TaTiSe4 (P-3m1) by DFT (LDA) -> density of electronic states g(E) within roughly 0.4 eV on either side of the Fermi level 0.593 states/eV per atom
half-Heusler MnPdSb, spins alternating (111) planes by DFT-PBE -> magnetization M 0.0 Bohr magnetons per atom; vs measured: MnPdSb (C1b, F-43m): saturation moment per atom 1.32 μB
TiSi5N8 (I-4) by GFN1-xTB (tight binding) -> cell volume per atom 10 Å3/atom
GeSb2Se2Te2, sheet, +2.25% uniaxial strain along a shortest lattice vector, other dimensions held by DFT-HSE06 (remark: doubtful: the step to a band edge, which was taken from another method's bands, may not hold here) -> calculated lowest direct bandgap 1.090 eV
CrNbS4 (P-6m2) by rVV10 (remark: doubtful; without LO-TO splitting) -> top zone-centre optical mode 438 cm^-1
ZrV2N3 (P-3m1) by DFT-PBEsol -> cell volume per atom 10 Å3/atom
WMo2 (Fmmm) by DFT-PBE -> cell volume per atom 16 Å3/atom
ordered Zr0.5Ti0.5N (P4/mmm) by DFT-r2SCAN -> N(EF) 0.411 states/eV per atom, average band velocity magnitude at EF 7.450 10⁵ m/s, GH 170.9 GPa, VRH Young's modulus 423.8 GPa, elastic stiffness constant C11 493.0 GPa, elastic stiffness constant C12 190.2 GPa
Co3Si (P6_3/mmc), spins alternating (0001) planes by DFT-PBE (remark: doubtful: it includes the strain energy of another functional's geometry) -> energy relative to the ferromagnetically initialized state 10.50 meV per Co atom
ordered Ga0.5Al0.5P (P3m1), at 2 GPa by DFT-r2SCAN (remark: without LO-TO splitting) -> top zone-centre optical mode 465 cm^-1
Pb2ZrTiO6 (Amm2), -2% uniaxial strain along [100] by DFT-PBEsol -> a-axis lattice constant 3.936 Å, cell parameter along the b axis 8.007 Å, cell length c 8.546 Å, density ρ 8.009 g/cm³, mean nearest-neighbour distance 2.030 Å, shortest bond length from Pb to its first coordination sphere 2.449 Å
InGa4AlP6 (Cm) by DFT-PBEsol -> density ρ 4.001 g/cm³, mean nearest-neighbour distance 2.366 Å, a-axis lattice constant 20.23 Å, cell parameter along the b axis 3.886 Å, cell length c 6.404 Å, β (conventional cell) 90.00 °